[r2SCAN] beta-Ga₂O₃, vanadium dopant on a Ga site, octahedrally coordinated Ga site, q = +2: nearest-neighbor V–O distance (2 O atoms) = 1.76 Å, stretching force constant between vanadium and each of its 2 nearest oxygen atoms = 16.5 eV/Å², interatomic distance r(V–O) to the 3rd closest O atom = 1.87 Å, V–O stretching force constant for the 3rd nearest O atom = 7.1 eV/Å², distance between V and its 4th closest O neighbour = 1.93 Å, bond-stretching force constant k between V and its 4th closest O atom = 4.2 eV/Å²